[r²SCAN] Ba2Sr2As3 [No. 199]: bulk modulus = 36 GPa
[r²SCAN] Hf6SnO13 [No. 2]: bulk modulus = 158 GPa
[r²SCAN] Ti10Mo7Al47 [Pmmm]: bulk modulus = 131 GPa
[r²SCAN+U+rVV10] Ca7MnTaW7O32 [P1]: bulk modulus = 88 GPa
[r²SCAN] Fe7Ni8Si8 [No. 216]: bulk modulus = 156 GPa
[r²SCAN] CaRuSi [No. 129]: bulk modulus = 73 GPa
[r²SCAN] Sc2OSe2 [No. 12]: bulk modulus = 67 GPa
[r²SCAN+rVV10] La2Th [No. 139]: bulk modulus = 34 GPa
[r²SCAN] Ni3Al4O9 [No. 2]: bulk modulus = 205 GPa
[r²SCAN+rVV10] LaInSb [P4/nmm]: bulk modulus = 50 GPa
[r²SCAN] WCoP [Pnma]: bulk modulus = 291 GPa
[r²SCAN] BeIn2SiO6 [P21/c]: bulk modulus = 167 GPa
[r²SCAN+rVV10] GaAl5Sb2As4 [No. 115]: bulk modulus = 70 GPa
[r²SCAN] Sc4AlN3 [No. 59]: bulk modulus = 150 GPa
[r²SCAN] La3CdP3Te [No. 160]: bulk modulus = 64 GPa
[r²SCAN] InAlO3 [No. 148]: bulk modulus = 210 GPa
[r²SCAN] Ho2Ge2O7 [P41212]: bulk modulus = 154 GPa
[r²SCAN] LaBe2PN4 [No. 152]: bulk modulus = 186 GPa
[r²SCAN] ThTcCoSi2 [No. 119]: bulk modulus = 160 GPa
[r²SCAN] Mn2B [P-1]: bulk modulus = 118 GPa
[r²SCAN+rVV10] NaTa4Ni20Cu4Te4 [No. 123]: bulk modulus = 76 GPa
[r²SCAN] TbIrP [No. 109]: bulk modulus = 158 GPa
[r²SCAN+rVV10] Pb2BiTe3I [R3m]: bulk modulus = 26 GPa
[r²SCAN+U] BaLa2MnO5 [No. 140]: bulk modulus = 111 GPa
[r²SCAN] Sr3Nb6Cl2F18 [No. 164]: bulk modulus = 37 GPa
[r²SCAN+rVV10] L12 Ni3Ge: bulk modulus = 223 GPa
[GGA-PBEsol] Ti5CN3 [No. 146]: bulk modulus = 235 GPa
[r²SCAN] BaZrGe3O9 [No. 188]: bulk modulus = 96 GPa
[r²SCAN+rVV10] Mg9Zn2As4Te5 [No. 119]: bulk modulus = 46 GPa
[r²SCAN] Ba3PbBi4O12 [No. 1]: bulk modulus = 106 GPa
[r²SCAN] Ba4In3TcO12 [No. 229]: bulk modulus = 131 GPa
[r²SCAN] CsSr2LaMg8Al8N16 [No. 87]: bulk modulus = 138 GPa